Pt2PdSn6 [No. 164], (10-10) face, film thickness 15.7 Å by v2-sregTM => calculated bandgap 0.00 eV